BaPd2P4 (I4/mmm), (100) surface, 10.2 Å film / HSE06 hybrid DFT / work function Φ: 4.29 eV
Ni2Zn2Ge(10-10) slab (P-3m1), 3.4 Å thick film / r²SCAN+rVV10 / work function Φ: 4.50 eV
ZrTa2C(100) slab (Cmmm), 7.2 Å thick film / r²SCAN+rVV10 / work function Φ: 4.50 eV
Rh5Zn(101) slab (P4/mmm), 10.5 Å thick film / HSE06 hybrid DFT / work function Φ: 4.62 eV
MgNbRuAl(110) slab (F-43m), 17.7 Å thick film / HSE06 hybrid DFT / work function Φ: 4.20 eV
Hf2ZrIrN(110) slab (Cmcm), 6.2 Å thick film / DFT (PBEsol) / work function Φ: 3.09 eV
Ru2CuO6 (P42/mnm), (100) surface, 9.0 Å film / BEEF-vdW / work function Φ: 6.48 eV
IrCo3Ni2 (P3m1), (11-20) surface, 6.4 Å film / DFT (PBEsol) / work function Φ: 4.65 eV
Au5In2(001) slab (C2/c), 15.0 Å thick film / DFT (PBEsol) / work function Φ: 4.51 eV
Zr5RuCo4(110) slab (P4/mmm), 4.5 Å thick film / DFT (PBEsol) / work function Φ: 3.80 eV
HfRhAs, (10-10) thin film, roughly 11 angstroms thick, using the ordered phase's crystallographic axes / HSE06 hybrid DFT / work function Φ: 3.63 eV
WRhPt(110) slab (I4mm), 9.7 Å thick film / vdW-DF2 / work function Φ: 5.22 eV
W3GaAl3Ge2(001) slab (C2), 13.3 Å thick film / optPBE-vdW / work function Φ: 4.49 eV
Ti2RuNiGe2(100) slab (Pmn21), 11.4 Å thick film / r2SCAN meta-GGA / work function Φ: 4.39 eV
CoPdP(100) slab (P4/nmm), 7.1 Å thick film / r²SCAN+rVV10 / work function Φ: 4.88 eV
ordered FeGa0.2Al0.8(110) slab (P4/mmm), 8.1 Å thick film / DFT (PBEsol) / work function Φ: 4.63 eV
La2Sc4Ge3O2 (I4/mmm), (101) surface, 12.6 Å film / DFT (PBEsol) / work function Φ: 2.65 eV
C40 NbSi2(11-20) slab (P6422), 6.4 Å thick film / r²SCAN+SOC / work function Φ: 4.21 eV [expt.: NbSi2 (P6222): work function 4.2 eV]
TaRu3Al2(110) slab (P4/mmm), 8.7 Å thick film / rVV10 / work function Φ: 4.89 eV
Ni3AuBi8 (R-3), (0001) surface, 11.2 Å film / DFT (PBEsol) (remark: doubtful: the cells may differ in a second way, such as a distortion that only some of them made, so their differences needn't come from the stated change) / work function Φ: 4.08 eV
V4WRu, (110) film, about 8 Å thick, with Os for the outermost Ru / r2SCAN meta-GGA / work function Φ: 4.84 eV
La3RuIn, (10-10) thin film, roughly 13 angstroms thick, using the ordered phase's crystallographic axes / BLYP / work function Φ: 1.92 eV
Ag8In(100) slab (I4/mmm), 4.3 Å thick film / HSEsol (remark: doubtful) / work function Φ: 4.18 eV
CaMg5Cu2 (Immm), (100) surface, 10.2 Å film / HSE12s / work function Φ: 3.50 eV
Ti6In2N (Fm-3m), (111) surface, 9.5 Å film / DFT (PBEsol) / work function Φ: 4.56 eV
Zr6SiSb2(10-10) slab (P-62m), 13.0 Å thick film / optPBE-vdW / work function Φ: 3.94 eV
Ti3GaC(110) slab (C2/m), 5.9 Å thick film / DFT (PBEsol) / work function Φ: 3.23 eV
RhInBi(110) slab (F-43m), 6.8 Å thick film / DFT (PBEsol) / work function Φ: 4.34 eV
ScZrIrAg (F-43m), (110) surface, 9.3 Å film / SG4 / work function Φ: 3.76 eV
Ta2NbW3 (Cmmm), (010) surface, 20.4 Å film / DFT (PBEsol) / work function Φ: 4.76 eV
La4Sn2O(100) slab (I4/mmm), 12.1 Å thick film / DFT-LDA / work function Φ: 2.94 eV
Mg7InSn2(100) slab (I4/mmm), 7.2 Å thick film / r2SCAN meta-GGA / work function Φ: 3.95 eV